## amorphous InGaZnO$_4$ generated with a cooling rate of 3 K/ps, O atom (bonded to 2 In, 1 Ga and 1 Zn; 2.51 Å from the defect) at an O vacancy holding two H (charge 0; as two H on metals; the missing O was bonded to 2 In, 1 Ga and 1 Zn; nearest metals Ga at 1.7 Å, Zn at 2.0 Å, In at 2.2 Å, In at 2.6 Å and Zn at 3.3 Å)
HSE06 on r2SCAN geometries results
remark: such values missed their lab check; a learned potential made the glass
nuclear quadrupole coupling constant C_Q of ¹⁷O: 2.36 MHz